| formula | space group | case | method | remark | result |
|---|---|---|---|---|---|
| UPt2Si2 | Fmmm, #69 | - | DFT (r2SCAN) | doubtful: it relaxed to a cell whose proportions differ from the given one's by over 8% | calculated energy of the lowest unoccupied state relative to the highest occupied state 0.000 eV |
| enargite-type copper thiophosphate | - | bismuth substitutional on sulfur (site 2 of 3), 1 out of 16 | PBEsol+U | - | calculated energy of the lowest unoccupied state relative to the highest occupied state 0.000 eV |
| Ga8PAs4Sb3 | R3m | neutral Sb vacancy (site 2 of 3), 48-atom cell | hybrid DFT (HSE06) | doubtful: the moment doesn't fit the electron count, so bands are partly filled on this k-mesh | calculated energy of the lowest unoccupied state relative to the highest occupied state 0.000 eV; net spin magnetization integrated over the cell 1.5 μB; maximum atom-resolved spin moment 0.159 μB |
| Sr4AuN2I | R-3m, #166 | neutral gold-site vacancy, simulation box of 32 atoms | BEEF-vdW | doubtful | calculated energy of the lowest unoccupied state relative to the highest occupied state 0.056 eV |
| In6AlAs4Sb3 | Cm, #8 | - | DFT-PBEsol | - | calculated energy of the lowest unoccupied state relative to the highest occupied state 0.000 eV |
| weberite strontium pyroantimonate | - | neutral antimony-site vacancy (site 1 of 2), simulation box of 44 atoms | DFT-PBEsol | - | calculated energy of the lowest unoccupied state relative to the highest occupied state 0.000 eV |
| Zn2Mo3O8 | P63mc, #186 | silicon substitutional on oxygen (next to 2 Mo and 1 Zn), 1 out of 16 | mBEEF | - | calculated energy of the lowest unoccupied state relative to the highest occupied state 0.000 eV |
| NaH2S2O4 | C2, #5 | phosphorus substitutional on sulfur (3-fold site), 1 out of 8 | DSH | - | calculated energy of the lowest unoccupied state relative to the highest occupied state 3.893 eV; net spin magnetization integrated over the cell 1 μB; maximum atom-resolved spin moment 0.307 μB |
| Ba2LaRuO6 | R-3, #148 | yttrium substitutional on barium, 1 out of 6 | PBE0 | not the ground state | calculated energy of the lowest unoccupied state relative to the highest occupied state 0.434 eV; net spin magnetization integrated over the cell 8 μB; maximum atom-resolved spin moment 1.847 μB |
| NbS2F2 | P-1, #2 | neutral niobium-site vacancy, simulation box of 30 atoms | HSE06+D3(BJ) | - | calculated energy of the lowest unoccupied state relative to the highest occupied state 1.161 eV; net spin magnetization integrated over the cell 1 μB; maximum atom-resolved spin moment 0.318 μB |
| Ru3Te8 | R-3, #148 | - | hybrid DFT (HSE06) | - | calculated energy of the lowest unoccupied state relative to the highest occupied state 0.000 eV |
| ZrSnS2Se2 | Cm | Ta substituting for Sn (5-fold site), 1 in 4 | BEEF-vdW | - | calculated energy of the lowest unoccupied state relative to the highest occupied state 0.000 eV |
| tantalum diarsenide | C2/m, #12 | neutral oxygen interstitial, simulation box of 36 atoms | DFT (r2SCAN) | - | calculated energy of the lowest unoccupied state relative to the highest occupied state 0.000 eV |
| K2TeBr4I2 | C2/m, #12 | neutral iodine-on-tellurium antisite, simulation box of 36 atoms | DFT-PBEsol | - | calculated energy of the lowest unoccupied state relative to the highest occupied state 0.198 eV |
| WSTe | P-6m2, #187 | neutral tungsten-site vacancy (next to 6 S), simulation box of 24 atoms | DFT (LDA) | - | calculated energy of the lowest unoccupied state relative to the highest occupied state 0.000 eV |
| In7P5As2 | P1, #1 | neutral phosphorus-site vacancy (site 1 of 5), simulation box of 28 atoms | DFT (LDA) | - | calculated energy of the lowest unoccupied state relative to the highest occupied state 0.000 eV |
| Sr3CaIrO6 | R-3c, #167 | sulfur substitutional on oxygen, 1 out of 24 | HISS | - | calculated energy of the lowest unoccupied state relative to the highest occupied state 2.221 eV; net spin magnetization integrated over the cell 4 μB; maximum atom-resolved spin moment 0.640 μB |
| Sb4Te3 | R-3m, #166 | - | HISS | - | calculated energy of the lowest unoccupied state relative to the highest occupied state 0.065 eV |
| Cd2ZnO3 | Imm2, #44 | - | DFT-PBEsol | - | calculated energy of the lowest unoccupied state relative to the highest occupied state 0.000 eV |
| CsRbAgSb | P21/m | neutral Ag interstitial, 32-atom cell | hybrid DFT (HSE06) | - | calculated energy of the lowest unoccupied state relative to the highest occupied state 0.000 eV |
| InAlPSb | P1, #1 | neutral antimony-site vacancy (site 2 of 4), simulation box of 32 atoms | DFT-PBEsol | doubtful: it relaxed to a cell whose proportions differ from the given one's by over 8% | calculated energy of the lowest unoccupied state relative to the highest occupied state 0.000 eV |
| InGa4Al3Sb8 | R3m, #160 | cadmium substitutional on gallium (site 4 of 4), 1 out of 16 | DFT (LDA) | - | calculated energy of the lowest unoccupied state relative to the highest occupied state 0.000 eV |
| Sc4InGa3N8 | P3m1, #156 | neutral nitrogen-site vacancy (site 7 of 8), simulation box of 48 atoms | hybrid DFT (HSE06) | - | calculated energy of the lowest unoccupied state relative to the highest occupied state 0.000 eV |
| Pb5Sn3Te8 | Cmmm, #65 | neutral tin-site vacancy (site 2 of 2), simulation box of 32 atoms | optB86b-vdW | - | calculated energy of the lowest unoccupied state relative to the highest occupied state 0.000 eV |